| Crystal | Case | Method | Remark | Thermochemical threshold energy at 0 K [eV] |
|---|---|---|---|---|
| gas-phase dissociative ionization e⁻ + GeMe3(OPh) → GeMe3⁺ + OPh + 2 e⁻ | - | PBE0-D3(BJ)//ωB97X-D3(BJ) | not checked against measurements | 9.48 |
| gas-phase dissociative electron attachment e⁻ + NbO(OMe) → Nb(OMe) + O⁻ | - | B2GP-PLYP-D3(BJ)//ωB97X-D3(BJ) | not checked against measurements | 6.36 |
| gas-phase dissociative ionization e⁻ + RhMe(CO)2 → RhMe(CO) + CO⁺ + 2 e⁻ | - | PBE0-D3(BJ)//ωB97X-D3(BJ) | not checked against measurements | 15.58 |
| gas-phase dissociative electron attachment e⁻ + PMe2(iPr) → PMe(iPr)⁻ + CH3 | - | r2SCAN-D4//ωB97X-D3(BJ) | not checked against measurements | 2.20 |
| the gas-phase dissociative ionization e⁻ + Ta(OEt)2 → Ta(OEt)⁺ + OEt + 2 e⁻ | - | B2GP-PLYP-D3(BJ)//ωB97X-D3(BJ) | not checked against measurements; a ground state's spin is unsure; a structure keeps a stray imaginary mode | 11.99 |
| gas-phase dissociative electron attachment e⁻ + SiCpMe2 → SiCpMe⁻ (rearranged) + CH3 | - | PBE0-D3(BJ)//ωB97X-D3(BJ) | not checked against measurements | 1.83 |
| the gas-phase dissociative electron attachment e⁻ + IrOCl3 → IrCl3 + O⁻ | - | PBE0-D3(BJ)//ωB97X-D3(BJ) | not checked against measurements | 2.39 |
| gas-phase DEA reaction RuCl(CO) + e⁻ → Ru(CO) + Cl⁻ | - | r2SCAN-D4//ωB97X-D3(BJ) | not checked against measurements; a ground state's spin is unsure | 0.04 |
| electron-impact ion-pair formation from gas-phase LuOCl giving LuCl⁺ and O⁻ | - | CCSD(T)//ωB97X-D3(BJ) | not checked against measurements | 11.18 |
| gas-phase dissociative ionization e⁻ + B(SiMe3)Cl2 → B(SiMe3)Cl + Cl⁺ + 2 e⁻ | - | r2SCAN-D4//ωB97X-D3(BJ) | not checked against measurements | 18.02 |
| gas-phase dissociative ionization e⁻ + ZrCl(OMe)2 → Zr(OMe)2 + Cl⁺ + 2 e⁻ | - | ωB97M-V//ωB97X-D3(BJ) | not checked against measurements; a ground state's spin is unsure; spin-contaminated | 18.42 |
| gas-phase dissociative electron attachment e⁻ + HNMe2 → NMe2 + H⁻ | parent molecule: dimethylamine | CCSD(T)//ωB97X-D3(BJ) | not checked against measurements | 3.24 |